Simulation summary

Compound & Space group & Case & Method & Remark & Specific surface energy [J/m²] \\
\hline
Zr2CoNi & P21/m & (010) surface, 8.0 Å film & DFT (PBEsol) & - & 2.13 \\
YScAuAg (110) & F$\bar{4}$3m, no. 216 & 4.9 Å thick film & hybrid DFT (HSE06) & doubtful: it includes the strain energy of another functional's geometry & 1.05 \\
SrRhBi & P21/m & (010) surface, 4.5 Å film & hybrid DFT (HSE06) & doubtful: it includes the strain energy of another functional's geometry & 0.80 \\
SrMg$_2$Pt (11$\bar{2}$0) & R3m, no. 160 & 6.9 Å thick film & hybrid DFT (HSE06) & doubtful: it includes the strain energy of another functional's geometry & 0.71 \\